First-principles data

r2SCAN on HSE06 geometries gives Be on In's site in bixbyite In2O3 (space group Ia-3) (charge +1, spin 1, on the In site with 6 O at a mean 2.19 Å, about C1 symmetry, nucleus: In with 6 O at 2.11 to 2.20 Å, 2.17 Å from the atom with the most spin) (remark: a lower, rearranged state exists; the isotropic part lacks core polarization) a ¹¹⁵In isotropic hyperfine constant of -65.9 MHz and an axial hyperfine parameter b for indium-115 (with A∥ = a + 2b) of -1.87 MHz.

HSE predicts that W on Hf's site next to a vacancy of Hf in monoclinic HfO2 (space group P21/c) (charge -3, spin 1/2, about C1 symmetry, nucleus: Hf with 7 O at 2.06 to 2.25 Å, 3.48 Å from the atom with the most spin) (remark: hardly checked against measurements for such a metal; the isotropic part lacks core polarization) has a ¹⁷⁷Hf isotropic hyperfine parameter a_iso of 8.97 MHz and an axial part (A∥ − A_iso)/2 of the ¹⁷⁷Hf hyperfine tensor of -0.20 MHz.

r²SCAN predicts that an O atom (bonded to 2 In and 1 Ga; 2.95 Å from the defect) at an O vacancy (charge +2; the missing O was bonded to 3 In and 1 Ga; nearest metals In at 2.1 Å, Ga at 2.2 Å, In at 2.3 Å, In at 2.6 Å and Ga at 3.4 Å) in amorphous indium-gallium oxide (1:1 In:Ga) (remark: not checked against measurements; a learned potential made the glass; without the cell's charged background, about 0.2 eV higher per unit of positive charge; with the core hole its sign may differ) has an initial-state oxygen 1s core-electron binding energy minus its mean value in the film without defects of 0.26 eV and an O 1s binding energy shift in the initial-state approximation, relative to the same atom without the defect of 0.43 eV.

HSE06 on r2SCAN geometries gives an In atom (neighbours O at 2.09, 2.15, 2.19, 2.19 and 2.30 Å; H at 1.83 Å; nearest metal Ga at 3.00 Å; 1.83 Å from the defect) at an O vacancy holding two H (charge 0; as two H on metals; the missing O was bonded to 1 In, 1 Ga and 2 Zn; nearest metals Zn at 1.9 Å, Zn at 2.0 Å, In at 2.2 Å, Ga at 2.3 Å and Ga at 3.6 Å) in amorphous In-Ga-Zn-O (In:Ga:Zn = 1:4:1) (remark: such values missed their lab check, which had only other elements; a learned potential made the glass; includes a lasting rearrangement of the glass) a ¹¹⁵In NQCC (C_Q) of -140 MHz and an EFG asymmetry parameter η of 0.50.

GGA-PBEsol gives Rh(111)-supported Ti4 cluster (most stable flat-lying geometry) a minimum Ti-Ti interatomic distance in the cluster of 3.25 Å, a minimum distance to surface Rh atoms of 2.18 Å, a sum of the Bader charges of the cluster atoms of 4.11 e, a cluster net spin magnetic moment from Hirshfeld analysis of 0.0 μB and an adhesion energy relative to the free cluster frozen in its supported geometry (positive = bound) of 23.10 eV.

G0W0@ωB97X-D3(BJ)//ωB97X-D3(BJ) predicts that gaseous SnMe3(OPh) (name: trimethyl(phenoxo)tin) (remark: not checked against measurements) has an electron binding energy of occupied level 20, numbered downward from the highest with degenerate levels taken together of 25.8 eV and an electron binding energy of occupied level 21, numbered downward from the highest with degenerate levels taken together of 30.4 eV.

PBEsol on HSE06 geometries gives W_Hf-V_O in ordered Hf0.5Zr0.5O2 (space group Pc, monoclinic) (polar orthorhombic phase, Hf and Zr in alternate (001) planes, charge 0, spin 1, on the O site with 2 Hf and 2 Zr at a mean 2.19 Å, about C1 symmetry, nucleus: Zr with 7 O at 2.04 to 2.29 Å, 3.46 Å from the atom with the most spin) (remark: hardly checked against measurements for such a metal; the isotropic part is numerically unsure by about 3 MHz; the isotropic part lacks core polarization) an isotropic component of the ⁹¹Zr hyperfine tensor of -6.13 MHz.

HSE06 + transition-state theory with a kT/h prefactor gives Si dangling bond with two Si and one O back bonds near the Si(001)/HfSiO4 interface (0.7 Å into the Si from interface 1, the upper (001) face of Si against HfSiO4, total charge 0, reaction: Si-H → bare Si + H in a nearby bond) (remark: one path at one site in one model; this method missed its lab check) a log10 kf (kf in s⁻¹, ZPE-corrected) at 125 °C of -22.9, a log10 kf (kf in s⁻¹, ZPE-corrected) at 400 °C of -8.0, a log10 of the reverse-reaction rate per second with zero-point vibrational energy correction, 125 °C of 3.0 and a log10 of the reverse-reaction rate per second with zero-point vibrational energy correction, 400 °C of 7.3.

PBE0-D3(BJ) on r2SCAN+rVV10 geometries predicts that the reaction In-O + HBr → In-Br + H-O of one molecule with one In-O bond in amorphous InGaZnO4 (at one 2.2 Å bond picked as typical, with the attacked In bonded to 5 O, and the leaving O to 2 Zn and 2 In at angles of 103°, 104° and 105° to the bond) (remark: a learned potential made the glass) has a calculated band gap Eg at Γ of the pristine host (no molecule present) of 3.24 eV.

harmonic transition-state theory on optB88-vdW//rev-vdW-DF2 gives the reaction MoO2F2* → MoO2F* + F* on Mo(110) precovered with 10.7 CO per nm² (1.12 nm² cell) (remark: the same calculation in rev-vdW-DF2 missed its lab check on clean surfaces' barriers; the barrier may be too high, as the path starts above the reactants' lowest state; the layer rearranges into a higher form than its reference, and a lower one may exist; may be too fast, as any rise to the separated fragments isn't counted) a log10 kf(200 °C) in s⁻¹ of -2.0, a log10 kf(300 °C) in s⁻¹ of 0.5 and a log10 kf(400 °C) in s⁻¹ of 2.2.

PBE0-D3(BJ)//ωB97X-D3(BJ) predicts that the gas-phase oxidative addition Ru(CO)3 + H2S → RuH(SH)(CO)3 (remark: the same calculation in ωB97M-V missed its lab check on transition metals' reaction enthalpies) has a 298 K reaction enthalpy of -194.0 kJ mol⁻¹.

LDA on PBEsol geometries gives Ag randomly substituted for Ni in orthorhombic NiSi (space group Pnma, orthorhombic) (12.0 defects per 100 lattice sites, i.e. 24% of the Ni sublattice) a N(EF) of 0.35 states/(eV atom).

r2SCAN on HSE06 geometries gives F_N-Zn_Ga in wurtzite GaN (charge 0, spin 1/2, about C1 symmetry, nucleus: F with 2 Ga at 1.98 to 1.99 Å and 1 Zn at 2.20 Å, part of the defect, 2.64 Å from the atom with the most spin) (remark: this charge is never the stable one; in a test radical the isotropic part was over 25% off the all-electron value) an isotropic ¹⁹F hyperfine coupling constant of 1236 MHz and an anisotropic ¹⁹F hyperfine constant b (A∥ = a + 2b) of 90.2 MHz.

PBE0-D3(BJ)/SMD//B3LYP-D4 gives H3PO4-facilitated water attack on cluster-modeled SiGe (SiH(GeH3)2-GeH3) with Si-Ge bond rupture in an aqueous medium (3 extra explicit H2O, [etchant] = 1 M, direct route, no adduct) (remark: this method missed its lab check; the change with temperature is unreliable; ωB97M-V's barriers for Ge and SiGe are far above those from measured etch rates) a log₁₀(k_TST/s⁻¹) per bond (80 °C, [etchant] = 1 M) of -8.5 and a log₁₀(k_TST/s⁻¹) per bond (160 °C, [etchant] = 1 M) of -6.4.

r2SCAN ΔSCF on r2SCAN+rVV10 geometries gives an I atom (bonded to H, and to Ir of the surface) of intact adsorbed HI on clean Ir(111) (coverage = 0.98/nm2) (remark: its lab check passed, but had no case like this; at best metastable, as a reacted form is lower) an I 3d5/2 core-level binding energy relative to EF (calibrated against one experimental peak) of 620.77 eV.

HSE06 on r2SCAN geometries predicts that an O atom (bonded to 1 In and 2 Ga; 3.93 Å from the defect) at an O vacancy (charge +2; the missing O was bonded to 2 In and 1 Ga; nearest metals Ga at 2.1 Å, In at 2.2 Å, In at 2.3 Å, In at 3.1 Å and Zn at 3.4 Å) in amorphous In-Ga-Zn-O (In:Ga:Zn = 3:1:1) (remark: such values missed their lab check; a learned potential made the glass) has a ¹⁷O quadrupolar coupling constant C_Q of 4.89 MHz.

LDA predicts that polar orthorhombic (Pca21) HfO2 with Ca on 6.25% of the cation sites and compensating vacancies on 3.12% of the O sites (clamped to the polar phase's (001) plane at -2% biaxial strain, in its own lowest orientation, one quasi-random Hf30Ca2O62 cell) (remark: not checked against measurements) has an energy relative to the polar orthorhombic Pca2_1 film of -25.3 meV per formula unit.

GGA-PBEsol predicts that the band of the O-H stretch of weakly hydrogen-bonded OH bonded to Si (one mode per cell) at the reacting site before the step O-SiMe3* + ZnEt2 → O-ZnEt* + SiMe3Et (earlier: SiMe3(NMe2) binds at O-H and loses NMe2 as HNMe2) on α-cristobalite SiO2(101) surface with 4.9 single silanol groups per nm² (cell covering 1.6 square nanometres) (remark: not checked against measurements; rough, from few k-points) has an IR intensity per cell summed over both in-plane directions of 420 km/mol.

rev-vdW-DF2 predicts that a bilayer of GaSe-type Ga2SSe (S-Ga-Ga-Se from the bottom) on HfS2 sliding from AbC AccA to AbC BaaB stacking (sites lettered from the bottom, anions in capitals, strained to a common lattice) (remark: not checked against measurements; sensitive to the choice of valence shells) has an interlayer binding energy (in AbC AccA stacking) of 16.94 meV/Å², a sliding barrier out of AbC AccA stacking of 18.30 meV per unit cell, an energy barrier per interface area for sliding out of AbC AccA stacking of 1.582 meV/Å², a sliding barrier height leaving AbC BaaB stacking of 8.15 meV per unit cell and a peak sliding shear stress from AbC AccA stacking of 335 MPa.

r2SCAN on HSE06 geometries predicts that Au_Si-Sb_Si in c-Si (charge -1, spin 1/2, about Cs symmetry, nucleus: Si with 4 Si at 2.34 to 2.36 Å, 5.82 Å from the atom with the most spin, mean of 2 alike) has a Voronoi spin population of the atom of 0.015 electrons.

r2SCAN+rVV10//rev-vdW-DF2 predicts that PH2 on η2-CuAl(001), Al/Cu termination, axes chosen so that b < c < a (remark: the same calculation in rev-vdW-DF2 missed its lab check) has an E_form using PH3 gas and H2 gas as references of -1.30 eV.

harmonic transition-state theory on RPBE//rev-vdW-DF2 gives the reaction Ru(Me-amd)(CO)* → Ru(CO)* + Me-amd* on Ru(10-15) precovered with 11.8 O per nm² (1.35 nm² cell, Me-amd: N,N'-dimethylacetamidinate) (remark: the layer rearranges into a higher form than its reference, and a lower one may exist; the saddle has no imaginary mode on a rigid slab; the search may have missed a lower arrangement of the layer; DFT didn't follow the whole path) a log10 of the reverse rate coefficient in s⁻¹ per surface site at 300 °C, for unit coverages of the reacting species of -9.6.

r2SCAN+rVV10 predicts that a single Co adatom on Al(111) with 0.25 ML Ru substituted into the top layer (remark: this method missed its lab check on metal adatoms; a lower site may have been missed; functionals disagree on its spin; the added element's arrangement is assumed; one such structure, met by chance) has an adsorption energy vs. the gas-phase atom in the incorporated or restructured geometry of -5.327 eV.

LAK on r2SCAN geometries gives an O atom (bonded to 1 Ga and 2 Zn; 3.73 Å from the defect) at an O vacancy with one H 2.0 Å away (charge -1; as H on metal; the missing O was bonded to 3 Ga; the metals nearest to the vacant site are Ga at 1.2 Å, Ga at 1.5 Å, Ga at 2.9 Å, Ga at 3.3 Å and Ga at 3.5 Å) in amorphous gallium-zinc oxide (5:1 Ga:Zn) (remark: such values missed their lab check; a learned potential made the glass; metals trap two of the electrons; includes a lasting rearrangement of the glass) a ¹⁷O quadrupolar coupling constant C_Q of 3.94 MHz.

transition-state theory on HSE06-D3(BJ)//r2SCAN+rVV10 predicts that the etch step *Zr + *OH + HCl(g) → *Zr-Cl + H2O(g) (HCl turning OH into H2O; once the site has reacted with 1 HCl) on monoclinic ZrO2 (001) surface without adsorbates (computational cell spanning 1.07 nm² in the surface plane) (remark: not checked against measurements; a lower path may exist; the reference surface relaxed to a lower form; the surface is metastable, as it has a lower form; this method's largest rise lies between other states) has a log base 10 of the per-second reaction rate constant of the adsorbed species at 25 °C of 7.6, a log base 10 of the per-second reaction rate constant of the adsorbed species at 250 °C of 9.4 and a log base 10 of the per-second reaction rate constant of the adsorbed species at 600 °C of 10.4.

GGA-PBEsol gives Ti-doped m-Hf0.25Zr0.75O2 (P21/c), 3.12 cat% Ti (fully relaxed, single Zr24Hf7TiO64 SQS) an εr^S (static, mean) of 20.7, a smallest principal value of εr^S (static) of 16.7, a middle principal static relative permittivity at fixed strain of 21.6 and a largest principal static εr at constant strain of 23.8.

HSE gives Li_Al-H_i in w-AlN (charge 0, spin 1/2, about Cs symmetry, nucleus: Al with 4 N at 1.88 to 1.90 Å, 4.63 Å from the atom with the most spin, mean of 2 alike) (remark: the isotropic part lacks core polarization) an aluminum-27 A-tensor principal value closest to zero of -1.30 MHz, an aluminum-27 A-tensor principal value ranked second by magnitude of -1.31 MHz and a largest-magnitude principal value of the ²⁷Al hyperfine tensor of 2.31 MHz.

HSEsol predicts that Mg_Al-Si_Al in theta-Al2O3 (space group C2/m, monoclinic) (most stable geometry for each charge state) (remark: the pair may not be bound; not checked against measurements) has a ΔV_rel (q = -2, EF = EV) of 9.5 Å3, a relaxation volume at charge -2, Fermi level at the bottom of the conduction band of -4.9 Å3, a formation energy shift per percent of tensile biaxial (001) strain, q = -2, at EF = EV of -93 meV/% and a formation energy strain slope, uniaxial tension ∥ [100], q = -2, EF − E_VBM = 0 of -73 meV/%.

LAK on r2SCAN geometries predicts that an O atom (bonded to 3 Ga; 3.38 Å from the defect) at an O vacancy with one H 3.0 Å away (charge -1; as H on metal; the missing O was bonded to 3 Ga; the metals nearest to the vacant site are Ga at 1.5 Å, Ga at 1.8 Å, Ga at 2.3 Å, Ga at 3.2 Å and Ga at 3.5 Å) in non-crystalline Ga2O3 (remark: such values missed their lab check; a learned potential made the glass; metals trap two of the electrons) has a ¹⁷O quadrupolar coupling constant C_Q of 5.41 MHz.

CCSD(T)//ωB97X-D3(BJ) gives the gas-phase dissociation TaEtCl4 → TaCl4 + C2H5 (remark: not checked against measurements) a bond dissociation energy (BDE) at 0 K of 2.26 eV.

HSE06 on r2SCAN geometries gives an In atom (bonded to 6 O; 2.71 Å from the defect) at interstitial H (charge +1; as a hydroxyl; nearest metals In at 2.7 Å, In at 2.7 Å, In at 2.7 Å, In at 3.2 Å and In at 3.2 Å) in amorphous In-Ga-Zn oxide (In:Ga:Zn = 10:1:1) (remark: such values missed their lab check, which had only other elements; a learned potential made the glass; the structure isn't a minimum in HSE06) a ¹¹⁵In NQCC (C_Q) of -236 MHz.

ωB97X-D3(BJ) gives the product complex of the gas-phase protolysis Sc(N(CH3)2)3 + N2H4 → Sc(N(CH3)2)2(NH2NH) + HN(CH3)2 (singlet state) a scissile Sc–N bond distance of 2.31 Å, a Mayer bond order (MBO) of the Sc–N bond cleaved during the reaction of 0.32, a scissile H–N bond distance of 3.13 Å, a Mayer bond order (MBO) of the H–N bond cleaved during the reaction of 0.00, a Sc–N distance (bond formed in the reaction) of 2.05 Å and a Mayer bond order for the scandium–nitrogen bond established in the course of the reaction of 1.07.